First-principles data

formula	case	method	remark	result
earliest intermediate in the hydrolysis under H3O⁺ acid of the Si-N bond joining SiF3 to N(CH3)SiH3 (a SiCN cluster model) in water	3 further explicit waters, etchant at 1 mol/L, associative path; at this point: adduct	B3LYP-D4/C-PCM	-	distance between the central Si and the leaving N 1.737 Å; Si–O bond distance (new bond) 1.963 Å; angle between the newly formed bond and the leaving-group bond 86 degrees
antiparallel bilayer of GaSe-type AlSe on PtSe2 in AbC CbbC stacking	stacking notation starts at the bottom, capitals mark anions, common in-plane lattice imposed on the layers	r2SCAN+rVV10	not checked against measurements	energy relative to AbC AccA stacking 72.53 meV per unit cell; interlayer separation measured between the facing planes of atoms 3.927 Å; electrostatic potential of the top vacuum region relative to the bottom one 86.1 mV
amorphous Ga-Zn oxide (Ga:Zn = 5:1)	O atom (bonded to 3 Ga and 1 Zn; 3.43 Å from the defect) at interstitial H (charge +1; as a hydroxyl; nearest metals Ga at 2.3 Å, Zn at 2.4 Å, Zn at 2.8 Å, Ga at 3.0 Å and Ga at 3.3 Å)	HSE06 on r2SCAN geometries	such values missed their lab check; a learned potential made the glass	¹⁷O C_Q 4.00 MHz
low quartz (silicon dioxide)	carbon-sodium pair (C_Si–Na_i), charge 0, spin 1/2, about C1 symmetry, nucleus: O with 1 C at 1.37 Å, 1 Si at 1.65 Å and 1 Na at 2.77 Å, 1.37 Å from the atom with the most spin	DFT-HSE06	-	principal component of A(¹⁷O) with the smallest absolute value 9.68 MHz; ¹⁷O A-tensor eigenvalue of intermediate magnitude 10.3 MHz; ¹⁷O HFC principal value A_ii (greatest in magnitude) -38.8 MHz; core spin-polarisation contribution to A_iso(¹⁷O) 11.6 MHz
Ti/β-Mo2N(001) (single adatom, clean surface)	-	rev-vdW-DF2	-	adatom–Mo bond length (shortest) at the most stable site 2.57 Å; adatom height at the lowest-energy site, relative to the outermost atom of the clean surface 1.18 Å; Bader charge in the ground-state adsorption site 0.66 e; Hirshfeld spin moment (absolute value) of the adsorbed atom at its global-minimum adsorption site 0.00 μB
interstitial H near the interface of SiO2 on the polar faces of 4H-SiC (model 3)	2.4 Å into the amorphous SiO2 from interface 2, the C face, (000-1), of 4H-SiC against SiO2, bonded to 1 O at charge +1, bonded to 1 O at charge -1	HISS	one site in one model; includes a wider rearrangement of the stack; its rebonding leaves an atom further out short of a bond; involves a charge that breaks a bond of the interface's own; the H stays a proton, with its electrons on the stack's own atoms; its depth differs with its charge; the same calculation in HSE06 missed its lab check	effective U for charge state 0 1.03 eV
InAs (indium(III) arsenide)	indium-site lead (Pb_In), q = +1, n_def = 1 × 10²⁰ cm⁻³, no scattering by free carriers	PBEsol (partly with r2SCAN force constants) + T-matrix and Boltzmann transport	the same calculation in r2SCAN missed its lab check on dopants that give free carriers; the defect's scattering is probably a little low; the host's gap nearly or wholly closes in this functional	lattice thermal conductivity (LTC) at T = 200 K 22.4 W m-1 K-1; lattice thermal conductivity (LTC) at T = 400 K 11.1 W m-1 K-1; lattice thermal conductivity (LTC) at T = 600 K 7.07 W m-1 K-1
adsorbed-state conversion of Hf(NH)I4 into Hf(HI)NI3 on (100)-oriented HfN with hafnium/nitrogen surface termination	-	r2SCAN+rVV10//rev-vdW-DF2	this method puts whole depositions too far uphill	energy change of the surface reaction, each species adsorbed on its own 2.16 eV
a-InGaO (In:Ga = 1:1)	O atom (bonded to 2 In and 1 Ga; 3.73 Å from the defect) at an O vacancy holding two H (charge +2; as one H on metal and a hydroxyl; the missing O was bonded to 2 In and 1 Ga; nearest metals Ga at 1.8 Å, In at 2.3 Å, In at 2.9 Å, In at 3.7 Å and Ga at 3.7 Å)	DFT-r2SCAN	not checked against measurements; a learned potential made the glass; without the cell's charged background, about 0.2 eV higher per unit of positive charge; with the core hole its sign may differ	initial-state ΔBE(O 1s) vs. the O mean in the defect-free film -0.25 eV; initial-state O 1s core-level shift (CLS) from the same atom's binding energy in the pristine structure -0.05 eV
SiCl2CH3_ad → CH3_ad + SiCl2_ad on NiSi(010) (Ni/Si-term., b < a < c)	-	r2SCAN+rVV10//rev-vdW-DF2	not checked against measurements	energy change of the surface reaction, each species adsorbed on its own -0.68 eV
free-standing (100) slab of polar orthorhombic (Pca21) ZrO2 with 6 cation layers	polar axis ∥ c, uncapped, with in-plane lattice relaxation, areas quoted as cut	PBEsol on r2SCAN+rVV10 geometries	not checked against measurements; the film left that phase as it relaxed, and what it became depends on the search	surface excess energy per unit area relative to the parent crystal, averaged over both sides 0.905 J/m^2; excess energy over the monoclinic bulk crystal (space group P21/c) 294.6 meV per cation
[Cu(C2H3O2)3(H2O)2]⁻ anion in water	square pyramidal, doublet, ligand bound by 3 carboxyl O; ligand, in any protonation state: acetate	B3LYP-D4/C-PCM with no outer waters	-	harmonic frequency of the highest-energy normal mode 3812 1/cm